DFT results

Formula; Space group; Theory; E_form [eV per atom]
Hf6CSb; R-3; DFT (r2SCAN); -0.42
In2ZrHf3C2; P-3m1; DFT (r2SCAN); -0.87